| Compound | Case | Functional | Remark | Core-level Si 2p3/2 binding energy (from the vacuum level of the adsorbate-free surface, calibrated to one measured line) [eV] | Core-level Si 2p3/2 binding-energy shift (relative to the substrate's own line) [eV] |
|---|---|---|---|---|---|
| α-quartz SiO2(0001) with Si–O–Si bridges closing the surface and no hydroxyls | surface Si atom (bonded to 3 O, and to N of the adsorbate; 0.5 Å below the adsorbate-free surface's top heavy atom) beside the adsorbed product of the step Hf(NEtMe)4 → Hf(NEtMe)3* + NEtMe*, adsorbed at a surface density of 0.70 × 10¹⁴ per cm² | HSE06 ΔSCF on r²SCAN+rVV10 geometries | its lab check passed, but had no case like this; the product may have lower forms; less sure, as electrons probably drifted into a level that the hole pulls down | 109.44 | 0.41 |